{"compound": "HoGa6", "space_group": "P4/nbm, tetragonal", "method": "r²SCAN", "formation energy [eV per atom]": -0.3}
{"compound": "YTi2Rh3", "space_group": "P4/mmm, tetragonal", "method": "r²SCAN", "formation energy [eV per atom]": -0.8}
{"compound": "BaEuF5", "space_group": "C2/c, monoclinic", "method": "r²SCAN", "formation energy [eV per atom]": -4.1}
{"compound": "Cu2Br3", "space_group": "Cc, monoclinic", "method": "r²SCAN+rVV10", "formation energy [eV per atom]": -0.4}
{"compound": "Y2AgAu3Al4", "space_group": "P-4m2", "method": "r²SCAN", "formation energy [eV per atom]": -0.7}
{"compound": "Fe4CoPd15", "space_group": "P4/mmm, tetragonal", "method": "r²SCAN", "formation energy [eV per atom]": -0.1}
{"compound": "Ta2V2AuC3", "space_group": "P63/mmc, hexagonal", "method": "r²SCAN", "formation energy [eV per atom]": -0.6}
{"compound": "KYGe2Cl8", "space_group": "P-1, triclinic", "method": "r²SCAN+rVV10", "formation energy [eV per atom]": -1.7}